Calculated properties

Calculations on gaseous GeH2MeCl (name: chloro(methyl)germane) with ωB97X-D3(BJ) yield a zero-point energy of 1.480 eV, a lowest harmonic wavenumber of 138 cm-1 and a highest harmonic wavenumber of 3176 cm-1.

Calculations on gaseous RuCl2Br⁺ (triplet, cation of: bromodichlororuthenium) with ωB97X-D3(BJ) (remark: a ground state's spin is unsure) yield a zero-point energy of 0.100 eV.

Calculations on gaseous SiH2Br2 (name: dibromosilane) with ωB97X-D3(BJ) yield a zero-point energy of 0.540 eV, a lowest harmonic wavenumber of 121 cm-1 and a highest harmonic wavenumber of 2315 cm-1.

With ωB97X-D3(BJ), we obtain for gaseous SnCl2(NHMe2)⁺ (doublet, cation of: dichloro(dimethylamine)tin) a zero-point energy of 2.692 eV.